Relaxed structures from a DFT study of interstitial B near the interface of SiO2 on Si3N4

They can include metastable forms and reference structures, such as a clean host or a free molecule. Learned potentials proposed many of the starting structures, and made any amorphous part.

A periodic cell (BH11N81O75Si97, net moment 1 μB), relaxed in r2SCAN:
265
Lattice="11.3 0 0 0 11.3 0 0.0291 0.0511 25.4063" pbc="T T T"
O 6.281 10.141 0.154
O 10.558 10.636 0.24
N 1.762 6.41 0.314
Si 6.888 8.634 0.252
Si 3.224 9.689 0.308
B 10.762 3.413 0.394
O 8.991 5.946 0.359
N 10.72 7.883 0.421
Si 9.312 2.11 0.457
O 0.709 3.445 0.792
O 5.049 5.889 0.799
N 4.186 8.321 0.82
N 1.679 9.233 0.852
Si 1.461 1.957 1.008
Si 6.204 4.772 1.096
N 3.759 11.107 1.106
N 8.149 3.023 1.34
Si 5.491 10.895 1.308
Si 3.565 3.824 1.359
Si 9.99 6.659 1.421
N 6.219 1.019 1.688
O 2.836 2.404 1.708
N 9.145 0.76 1.758
N 5.159 3.535 1.792
N 6.636 7.958 1.831
Si 10.61 11.192 1.801
Si 1.512 6.102 1.946
N 11.161 5.54 2.039
N 0.616 1.03 2.135
Si 7.73 1.534 2.179
N 2.706 4.926 2.328
Si 5.029 8.386 2.375
N 7.161 5.285 2.452
Si 1.286 9.186 2.543
Si 5.504 2.147 2.792
Si 8.018 3.855 2.837
N 10.989 9.838 2.787
N 5.192 10.02 2.819
N 9.151 7.158 2.916
H 10.245 9.163 2.934
Si 3.755 10.993 2.912
Si 7.403 6.933 2.968
N 1.464 7.536 3.055
N 7.061 2.511 3.514
Si 10.961 4.647 3.495
H 3.64 6.832 3.466
N 2.348 10.19 3.494
N 4.311 1.224 3.695
N 4.4 7.457 3.687
Si 0.679 1.729 3.804
N 0.863 3.451 3.75
N 9.487 3.837 3.756
Si 2.378 4.243 3.855
H 9.71 1.892 4.101
N 10.44 1.265 4.407
Si 9.656 6.752 4.549
N 6.82 7.385 4.593
N 2.416 5.674 4.729
N 11.156 6.017 4.668
Si 1.346 6.929 4.715
N 1.922 1.15 4.882
N 3.423 3.52 4.998
Si 3.495 1.855 5.122
N 8.448 5.569 5.125
Si 1.863 10.721 5.081
H 7.428 2.461 5.225
Si 5.236 7.204 5.164
Si 9.027 4.032 5.48
N 0.302 10.403 5.661
Si 10.267 0.316 5.765
Si 7.781 6.852 5.935
N 9.257 7.795 5.864
N 8.073 2.718 5.99
Si 3.301 4.987 5.964
N 4.862 5.662 6.028
N 1.846 7.706 6.206
N 3.058 10.152 6.22
N 8.904 10.694 6.278
H 10.84 5.029 6.4
H 5.54 10.688 6.408
N 5.053 8.28 6.555
N 4.146 1.538 6.701
N 10.172 4.318 6.675
Si 3.342 8.531 6.792
Si 9.281 9.098 6.907
Si 4.268 11.134 6.964
N 10.735 0.868 7.293
N 2.269 5.171 7.374
Si 5.785 5.273 7.443
N 6.995 6.559 7.409
Si 0.347 10.647 7.368
Si 7.464 2.496 7.57
N 6.054 3.545 7.662
Si 1.816 6.798 7.738
N 7.683 9.173 7.757
Si 7.97 10.909 7.755
N 6.785 0.877 7.924
Si 6.317 8.144 7.859
N 10.751 9.301 7.957
N 1.621 0.208 8.148
Si 4.663 2.552 8.097
N 0.58 3.161 8.287
Si 10.247 3.803 8.264
N 3.154 7.695 8.323
Si 0.522 1.497 8.409
N 8.922 2.723 8.53
Si 1.951 4.069 8.64
N 4.209 10.838 8.693
N 3.26 3.096 8.895
N 4.89 5.548 8.857
N 0.572 6.956 8.942
Si 5.653 0.37 9.24
N 8.87 11.18 9.195
Si 0.232 8.613 9.304
Si 4.283 7.023 9.445
Si 2.589 10.966 9.436
N 5.604 8.153 9.469
Si 9.398 1.474 9.611
N 10.212 4.867 9.607
H 5.258 4.989 9.619
N 5.088 1.857 9.717
N 1.69 9.547 9.874
N 11.083 1.268 9.977
N 1.703 4.838 10.173
H 9.373 4.821 10.167
Si 0.241 5.748 10.213
N 6.461 10.652 10.304
Si 3.561 2.298 10.428
N 2.409 0.991 10.675
Si 8.046 11.184 10.685
Si 5.857 9.144 10.849
N 10.896 8.69 10.895
N 8.429 1.585 11.005
N 3.854 6.502 11.041
H 8.788 7.052 11.054
Si 0.649 0.861 11.379
Si 2.922 5.026 11.361
Si 1.169 9.214 11.473
N 3.672 3.482 11.719
N 11.161 6.257 11.849
Si 9.968 7.546 11.775
O 7.033 8.742 11.934
N 4.457 9.189 11.919
N 8.705 10.752 12.237
Si 3.759 7.648 12.323
N 0.946 10.677 12.287
N 2.029 8.015 12.411
Si 9.083 1.165 12.509
N 10.783 1.598 12.605
O 2.227 5.416 12.792
O 5.622 4.751 12.921
Si 1.146 6.615 12.946
Si 7.434 9.939 13.006
N 6.088 11.071 13.043
Si 4.546 3.547 13.254
N 9.624 8.173 13.329
Si 4.606 10.258 13.325
H 10.187 8.998 13.519
O 3.258 11.143 13.54
O 5.43 2.255 13.596
O 8.058 1.624 13.708
N 4.663 7.061 13.753
Si 1.697 10.748 13.814
Si 6.021 5.972 13.909
O 7.472 6.76 13.899
Si 6.515 1.148 13.974
Si 0.13 1.894 14.136
O 1.244 3.056 14.157
O 0.834 6.876 14.528
Si 8.427 7.951 14.529
O 0.895 0.555 14.642
O 3.629 3.756 14.622
O 1.527 9.423 14.693
N 7.575 9.447 14.654
N 4.848 9.554 14.907
O 10.298 2.243 15.214
Si 4.525 7.922 15.247
O 6.202 5.164 15.317
Si 2.273 3.279 15.406
O 6.387 0.533 15.488
Si 1.537 8.013 15.468
Si 6.293 10.189 15.637
O 3.059 7.618 15.837
O 9.139 7.775 15.967
O 2.454 1.856 16.226
O 5.649 7.407 16.327
O 1.531 4.338 16.441
Si 6.347 5.975 16.706
Si 10.268 2.004 16.807
O 10.515 5.774 16.81
O 0.828 8.223 16.896
O 8.772 1.546 17.134
Si 9.324 6.782 17.227
O 6.195 9.941 17.245
O 0.109 0.965 17.262
O 7.844 6.097 17.32
Si 1.716 0.887 17.36
Si 0.228 4.659 17.401
O 1.986 10.563 17.478
O 10.599 3.36 17.591
O 5.492 5.144 17.754
Si 1.239 9.243 18.104
O 4.719 2.792 18.325
Si 8.001 1.783 18.526
O 7.31 3.251 18.573
Si 5.863 10.765 18.607
O 4.404 0.153 18.711
O 6.859 0.701 18.698
O 2.296 1.571 18.716
Si 5.832 3.907 18.722
O 9.695 7.49 18.652
O 11.114 9.698 18.737
O 0.629 5.126 18.882
Si 3.87 1.639 19.088
O 2.122 8.39 19.196
Si 10.002 8.826 19.538
O 9.091 1.477 19.673
O 8.581 9.554 19.769
O 6.051 9.845 19.932
O 5.769 4.598 20.176
O 3.87 6.536 20.211
Si 0.807 4.954 20.478
Si 2.545 7.455 20.477
O 4.008 2.1 20.63
O 1.928 3.8 20.646
Si 7.391 9.841 20.85
O 1.359 6.422 20.937
O 10.636 8.709 21.041
Si 4.871 5.586 21.09
Si 9.019 0.97 21.208
O 10.754 4.479 21.289
Si 3.189 3.212 21.467
O 7.706 11.324 21.477
O 10.287 11.336 21.567
O 2.926 8.438 21.719
O 9.032 2.384 21.997
O 4.037 4.502 21.976
O 5.818 6.516 21.989
O 7.267 8.723 22.013
Si 10.868 9.929 22.117
O 1.145 10.235 22.358
Si 10.087 3.529 22.458
O 2.662 2.362 22.713
Si 6.821 7.414 22.879
Si 2.216 9.179 22.958
O 11.273 2.658 23.143
O 8.124 6.533 23.276
O 10.134 9.439 23.468
O 9.299 4.359 23.602
Si 1.481 2.845 23.669
O 1.57 4.534 23.672
O 1.291 8.112 23.768
O 3.708 6.503 24.023
O 3.245 9.794 24.062
Si 8.352 5.391 24.415
N 6.13 7.785 24.403
H 8.816 1.653 24.582
Si 2.577 5.442 24.577
O 1.642 1.698 24.846
O 6.96 4.76 25.005
Si 4.737 7.131 25.146
Si 9.979 9.295 25.067
O 3.402 4.19 25.209
Si 1.075 7.954 25.357
O 8.456 8.947 25.37

A periodic cell (BH11N81O75Si97, net moment 1 μB), relaxed in r2SCAN:
265
Lattice="11.3 0 0 0 11.3 0 0.0291 0.0511 25.4063" pbc="T T T"
O 6.352 10.197 0.163
O 8.941 5.925 0.306
N 1.887 6.562 0.332
Si 6.905 8.673 0.252
Si 3.213 9.776 0.3
O 10.51 10.585 0.331
N 10.742 7.857 0.378
B 0.175 4.168 0.495
Si 9.604 2.211 0.709
O 4.985 6.013 0.822
N 4.207 8.44 0.833
N 1.672 9.311 0.868
Si 1.209 1.893 1.042
Si 6.082 4.849 1.064
N 3.777 11.176 1.099
O 11.051 2.909 1.244
Si 3.454 3.834 1.209
N 8.288 3.086 1.265
Si 10 6.605 1.295
Si 5.509 10.937 1.287
N 6.246 1.075 1.605
O 2.616 2.482 1.551
N 5.064 3.543 1.669
N 11.258 5.315 1.727
N 9.243 0.844 1.837
N 6.659 8.006 1.839
Si 1.615 6.133 1.907
Si 10.617 11.095 1.893
Si 7.752 1.598 2.085
N 0.696 0.823 2.243
N 2.734 4.923 2.308
N 7.105 5.293 2.402
Si 5.055 8.452 2.382
Si 1.311 9.187 2.557
Si 5.488 2.2 2.692
Si 8.024 3.901 2.77
N 9.202 7.046 2.833
N 5.224 10.088 2.817
Si 7.42 6.925 2.918
H 10.278 9 2.923
N 10.977 9.731 2.856
Si 3.761 11.027 2.888
N 1.46 7.507 3.022
N 7.049 2.581 3.399
Si 11.014 4.529 3.367
H 3.698 6.849 3.447
N 2.399 10.15 3.51
N 4.295 1.287 3.616
N 0.928 3.379 3.711
N 9.509 3.812 3.675
N 4.432 7.498 3.687
Si 0.733 1.652 3.839
Si 2.425 4.216 3.83
H 9.732 1.805 4.061
N 10.483 1.261 4.453
N 11.199 5.931 4.478
Si 9.692 6.663 4.476
N 6.875 7.358 4.566
N 2.461 5.648 4.704
Si 1.374 6.881 4.678
N 1.977 1.106 4.918
N 3.453 3.502 4.997
Si 3.54 1.84 5.113
N 8.478 5.511 5.075
Si 5.287 7.188 5.146
Si 1.913 10.676 5.099
H 7.413 2.458 5.191
Si 9.07 3.974 5.414
N 0.345 10.371 5.664
Si 10.302 0.273 5.776
N 9.335 7.724 5.81
N 8.087 2.681 5.935
Si 7.838 6.804 5.901
Si 3.336 4.97 5.953
N 4.902 5.638 6
N 1.857 7.662 6.18
N 3.097 10.103 6.23
H 10.964 4.87 6.322
N 8.943 10.638 6.259
H 5.573 10.643 6.403
N 5.097 8.241 6.547
N 10.229 4.236 6.606
N 4.196 1.5 6.683
Si 3.379 8.482 6.775
Si 9.334 9.037 6.867
Si 4.304 11.095 6.965
N 10.758 0.817 7.306
N 2.291 5.142 7.354
Si 5.826 5.234 7.414
N 7.048 6.51 7.375
Si 0.382 10.605 7.373
Si 7.496 2.448 7.53
N 6.09 3.505 7.632
Si 1.833 6.767 7.725
N 7.738 9.108 7.728
Si 8.014 10.85 7.746
Si 6.365 8.091 7.847
N 6.828 0.828 7.904
N 10.785 9.25 7.94
N 1.657 0.173 8.14
Si 4.698 2.52 8.085
Si 10.282 3.757 8.217
N 0.616 3.123 8.255
N 3.18 7.657 8.301
Si 0.556 1.46 8.406
N 8.954 2.679 8.485
Si 1.98 4.037 8.624
N 4.241 10.808 8.692
N 4.93 5.516 8.827
N 3.294 3.069 8.879
N 0.597 6.925 8.935
Si 5.69 0.338 9.23
N 8.906 11.131 9.188
Si 0.253 8.578 9.304
Si 4.314 6.986 9.428
Si 2.618 10.934 9.435
N 5.642 8.111 9.454
Si 9.424 1.436 9.587
N 10.236 4.828 9.557
H 5.29 4.954 9.59
N 5.122 1.828 9.702
N 1.709 9.517 9.869
N 11.109 1.246 9.966
H 9.374 4.811 10.084
N 1.716 4.801 10.156
Si 0.252 5.712 10.197
N 6.495 10.611 10.285
Si 3.591 2.27 10.418
N 2.435 0.966 10.662
Si 8.077 11.145 10.681
Si 5.883 9.109 10.84
N 10.908 8.664 10.892
N 8.456 1.55 10.98
N 3.869 6.469 11.019
H 8.797 7.031 11.041
Si 2.932 4.996 11.348
Si 0.662 0.844 11.378
Si 1.181 9.193 11.47
N 3.68 3.454 11.709
N 11.167 6.228 11.832
Si 9.971 7.523 11.775
O 7.05 8.72 11.937
N 4.472 9.155 11.893
N 8.713 10.732 12.246
Si 3.77 7.616 12.309
N 0.956 10.659 12.277
N 2.041 7.987 12.393
Si 9.092 1.149 12.501
N 10.796 1.582 12.598
O 2.234 5.392 12.774
O 5.616 4.722 12.932
Si 1.152 6.591 12.934
Si 7.436 9.92 13.018
N 6.09 11.049 13.022
Si 4.534 3.523 13.261
N 9.605 8.143 13.333
Si 4.611 10.229 13.299
H 10.191 8.946 13.545
O 3.272 11.128 13.503
O 5.412 2.225 13.589
O 8.046 1.615 13.679
N 4.654 7.031 13.747
Si 1.714 10.743 13.803
Si 6.01 5.942 13.923
O 7.455 6.734 13.902
Si 6.509 1.126 13.958
Si 0.133 1.887 14.138
O 1.218 3.075 14.181
O 0.826 6.873 14.509
Si 8.4 7.929 14.54
O 0.935 0.564 14.628
O 3.613 3.737 14.623
O 1.541 9.412 14.668
N 7.547 9.429 14.672
N 4.827 9.524 14.88
O 10.274 2.2 15.195
Si 4.508 7.895 15.242
O 6.185 5.14 15.333
Si 2.249 3.304 15.43
O 6.372 0.516 15.47
Si 1.527 8.009 15.459
Si 6.237 10.182 15.655
O 3.041 7.593 15.83
O 9.097 7.756 15.982
O 2.413 1.905 16.288
O 5.623 7.378 16.333
O 1.526 4.398 16.436
Si 6.308 5.938 16.735
Si 10.234 2.017 16.798
O 10.492 5.795 16.838
O 0.815 8.258 16.876
O 8.715 1.624 17.109
O 0.062 0.966 17.263
Si 9.283 6.778 17.256
O 5.997 9.988 17.261
Si 1.672 0.931 17.415
Si 0.224 4.685 17.414
O 7.804 6.083 17.353
O 1.97 10.608 17.487
O 10.605 3.375 17.555
O 5.435 5.086 17.756
Si 1.215 9.281 18.09
Si 7.938 1.801 18.508
O 6.8 0.709 18.631
O 7.23 3.253 18.626
O 4.599 2.839 18.667
O 9.654 7.511 18.667
O 11.081 9.715 18.716
Si 5.747 10.817 18.65
O 2.185 1.601 18.8
Si 5.771 3.937 18.837
O 4.321 0.227 18.943
O 0.633 5.126 18.894
O 2.112 8.448 19.176
Si 3.703 1.68 19.368
Si 9.971 8.859 19.534
O 9.049 1.467 19.625
O 8.551 9.594 19.753
O 6.017 9.865 19.938
O 5.799 4.731 20.234
O 3.8 6.568 20.215
Si 0.702 5.043 20.516
Si 2.491 7.51 20.466
O 1.771 3.88 20.819
Si 7.366 9.889 20.834
O 3.66 2.071 20.936
O 1.256 6.537 20.894
O 10.601 8.774 21.04
Si 4.806 5.649 21.123
Si 8.985 1.019 21.177
O 10.553 4.659 21.21
O 7.67 0.076 21.453
O 10.25 0.095 21.568
O 2.896 8.502 21.702
Si 2.965 3.311 21.761
O 8.979 2.442 21.932
O 3.991 4.567 22.005
O 5.728 6.632 22.003
O 7.258 8.791 22.018
Si 10.85 9.997 22.105
O 1.126 10.302 22.34
Si 9.971 3.654 22.386
Si 6.774 7.49 22.865
Si 2.203 9.257 22.938
O 11.216 2.953 23.067
O 2.471 2.761 23.166
O 8.056 6.58 23.256
O 1.5 5.03 23.481
O 10.132 9.508 23.473
O 9.113 4.35 23.573
O 1.284 8.202 23.773
Si 1.156 3.349 24.044
O 3.741 6.707 23.975
O 3.227 9.871 24.058
Si 8.235 5.411 24.369
N 6.134 7.862 24.413
Si 2.58 5.66 24.459
H 9.716 1.871 24.72
O 1.157 1.761 24.896
O 6.845 4.815 24.997
O 3.365 4.372 25.103
Si 4.729 7.255 25.147
Si 9.981 9.283 25.053
Si 1.102 8.033 25.358
O 8.478 8.902 25.378

A periodic cell (BH11N81O75Si97, net moment 1 μB), relaxed in r2SCAN:
265
Lattice="11.3 0 0 0 11.3 0 0.0291 0.0511 25.4063" pbc="T T T"
O 6.053 10.176 0.08
O 9.61 5.375 0.155
Si 6.853 8.731 0.238
O 10.586 10.684 0.229
N 1.731 6.482 0.319
N 10.582 7.92 0.33
Si 3.111 9.635 0.308
Si 9.482 2.296 0.621
B 10.889 4.617 0.626
O 10.782 3.229 0.808
O 5.076 5.936 0.765
N 4.14 8.339 0.801
N 1.588 9.214 0.882
Si 2.079 1.277 1.025
Si 6.248 4.844 1.093
N 3.462 11.244 1.095
Si 5.381 11.004 1.247
N 8.142 3.095 1.305
Si 3.559 3.893 1.362
Si 9.717 6.776 1.362
N 6.194 1.076 1.611
O 2.883 2.46 1.742
N 9.26 0.916 1.768
N 5.173 3.604 1.767
N 6.627 8.057 1.832
Si 10.668 11.203 1.8
N 11.099 5.469 1.929
Si 1.489 6.142 1.945
N 0.785 0.916 2.095
Si 7.732 1.588 2.101
N 2.663 4.967 2.313
Si 4.998 8.398 2.344
N 7.214 5.36 2.436
Si 1.229 9.151 2.596
N 5.067 10.072 2.67
Si 5.493 2.195 2.775
N 10.944 9.825 2.784
Si 8.01 3.895 2.851
Si 7.435 7.03 2.984
N 9.182 7.263 3.017
H 10.184 9.183 2.991
Si 3.695 10.992 3.017
N 1.424 7.498 3.078
N 7.056 2.522 3.464
Si 10.953 4.597 3.492
H 3.63 6.876 3.48
N 2.328 10.123 3.543
N 4.337 1.194 3.67
Si 0.734 1.708 3.74
N 0.88 3.435 3.701
N 4.402 7.498 3.674
N 9.47 3.824 3.763
Si 2.395 4.256 3.855
H 9.781 1.926 4.077
N 10.484 1.245 4.339
N 11.168 5.969 4.606
Si 9.679 6.747 4.605
N 6.826 7.442 4.597
N 1.952 1.129 4.836
N 3.523 3.489 4.833
N 2.458 5.616 4.812
Si 1.379 6.857 4.764
Si 3.511 1.852 5.093
N 8.432 5.578 5.122
Si 1.847 10.713 5.127
H 7.434 2.433 5.246
Si 5.235 7.217 5.17
Si 9.009 4.04 5.497
Si 10.266 0.343 5.747
N 0.284 10.418 5.671
Si 7.779 6.872 5.947
N 9.287 7.773 5.927
N 8.089 2.698 5.989
N 4.899 5.68 5.981
Si 3.393 4.826 6.071
N 1.815 7.724 6.204
N 3.048 10.162 6.239
N 8.906 10.709 6.267
H 10.864 4.998 6.426
H 5.515 10.7 6.404
N 5.034 8.297 6.549
N 4.128 1.556 6.664
N 10.149 4.334 6.689
Si 3.326 8.534 6.801
Si 9.277 9.118 6.926
Si 4.255 11.165 6.976
N 10.727 0.911 7.271
N 2.19 5.201 7.394
Si 5.783 5.289 7.419
N 6.989 6.593 7.413
Si 0.32 10.684 7.382
Si 7.451 2.51 7.582
N 6.102 3.59 7.657
Si 1.781 6.813 7.748
N 7.67 9.202 7.748
Si 7.957 10.938 7.749
N 6.777 0.896 7.898
Si 6.304 8.169 7.858
Si 4.549 2.75 7.972
N 10.733 9.341 7.977
N 1.599 0.239 8.15
N 0.523 3.196 8.319
Si 10.207 3.833 8.291
N 3.129 7.711 8.325
Si 0.5 1.533 8.415
N 8.906 2.737 8.545
Si 1.89 4.114 8.666
N 4.192 10.887 8.696
N 4.888 5.574 8.84
N 3.16 3.103 8.92
N 0.543 6.998 8.961
Si 5.627 0.465 9.219
N 8.847 11.206 9.199
Si 0.219 8.65 9.321
Si 4.269 7.037 9.439
Si 2.578 11 9.439
N 5.579 8.188 9.461
Si 9.384 1.494 9.627
N 10.168 4.915 9.617
H 5.263 5.013 9.599
N 5.066 1.958 9.652
N 1.681 9.578 9.88
N 11.069 1.272 9.983
N 1.653 4.869 10.208
H 9.319 4.896 10.163
Si 0.204 5.787 10.228
N 6.414 10.719 10.301
Si 3.554 2.322 10.409
N 2.407 0.999 10.69
Si 8.01 11.214 10.685
Si 5.827 9.195 10.831
N 10.888 8.729 10.912
N 8.417 1.608 11.021
N 3.836 6.513 11.035
H 8.776 7.101 11.055
Si 0.651 0.87 11.38
Si 2.895 5.038 11.369
Si 1.169 9.235 11.482
N 3.653 3.498 11.722
Si 9.955 7.586 11.783
N 11.134 6.29 11.867
O 7.008 8.771 11.908
N 4.436 9.207 11.919
N 8.683 10.763 12.23
Si 3.752 7.657 12.316
N 0.945 10.69 12.305
N 2.022 8.031 12.422
Si 9.075 1.169 12.516
N 10.776 1.599 12.61
O 2.214 5.436 12.808
O 5.63 4.752 12.906
Si 1.13 6.633 12.951
Si 7.42 9.942 13.001
N 6.075 11.072 13.06
Si 4.548 3.551 13.236
N 9.61 8.208 13.338
Si 4.588 10.265 13.328
H 10.156 9.044 13.523
O 5.438 2.262 13.585
O 3.248 11.156 13.569
O 8.061 1.614 13.733
N 4.668 7.061 13.741
Si 1.687 10.751 13.832
Si 6.022 5.971 13.893
O 7.472 6.762 13.891
Si 6.51 1.15 13.983
Si 0.139 1.893 14.13
O 1.295 3.013 14.122
O 0.813 6.887 14.536
Si 8.417 7.955 14.531
O 3.651 3.75 14.626
O 0.868 0.543 14.666
O 1.527 9.427 14.72
N 7.562 9.446 14.656
N 4.832 9.545 14.907
O 10.343 2.301 15.225
Si 4.524 7.91 15.239
O 6.203 5.157 15.302
Si 2.295 3.25 15.388
O 6.368 0.533 15.499
Si 1.54 8.007 15.472
Si 6.273 10.187 15.627
O 3.06 7.595 15.828
O 9.131 7.748 15.969
O 2.466 1.837 16.237
O 5.64 7.387 16.329
O 1.527 4.304 16.409
Si 6.337 5.952 16.697
Si 10.287 1.998 16.804
O 10.514 5.728 16.805
O 0.858 8.194 16.92
O 8.775 1.536 17.068
Si 9.32 6.736 17.211
O 6.164 9.917 17.235
O 0.114 0.942 17.265
O 7.835 6.065 17.32
Si 1.724 0.87 17.368
Si 0.246 4.625 17.386
O 2.003 10.545 17.502
O 10.619 3.331 17.634
O 5.483 5.108 17.745
Si 1.286 9.208 18.123
O 4.705 2.772 18.408
Si 7.991 1.748 18.453
O 7.307 3.216 18.525
O 9.719 7.424 18.641
Si 5.853 10.732 18.6
O 6.854 0.667 18.66
O 2.293 1.547 18.737
Si 5.841 3.885 18.721
O 4.401 0.122 18.763
O 11.163 9.633 18.782
O 0.718 5.097 18.851
Si 3.858 1.603 19.146
O 2.201 8.361 19.208
Si 10.027 8.75 19.53
O 9.095 1.424 19.58
O 8.603 9.484 19.733
O 6.07 9.796 19.915
O 5.84 4.581 20.178
O 3.979 6.541 20.298
Si 0.88 4.915 20.444
Si 2.616 7.426 20.491
O 3.989 2.017 20.707
O 2.001 3.774 20.672
Si 7.419 9.778 20.812
O 1.43 6.382 20.92
Si 9.056 0.887 21.096
Si 4.968 5.543 21.138
O 10.623 8.612 21.052
O 10.812 4.414 21.213
O 7.746 11.261 21.43
O 10.335 11.258 21.403
Si 3.229 3.179 21.535
O 2.949 8.413 21.751
O 9.124 2.267 21.916
O 4.123 4.455 22.007
O 7.313 8.667 21.988
O 5.97 6.39 22.078
Si 10.867 9.887 22.056
O 1.14 10.211 22.305
Si 10.146 3.438 22.354
O 2.696 2.409 22.836
Si 6.915 7.395 22.922
Si 2.183 9.162 22.942
O 0.027 2.654 23.134
O 9.203 4.256 23.373
O 8.278 6.637 23.432
O 10.102 9.523 23.429
O 1.562 4.603 23.649
Si 1.482 2.92 23.752
O 1.235 8.125 23.758
O 3.686 6.548 24.017
O 3.159 9.824 24.081
Si 8.493 5.305 24.338
N 6.145 7.83 24.393
Si 2.537 5.507 24.581
H 9.351 1.852 24.663
O 1.629 1.863 25
O 7.083 4.897 25.038
Si 9.922 9.398 25.024
Si 4.743 7.168 25.11
O 3.36 4.254 25.218
Si 0.956 7.966 25.339
O 8.363 9.281 25.34
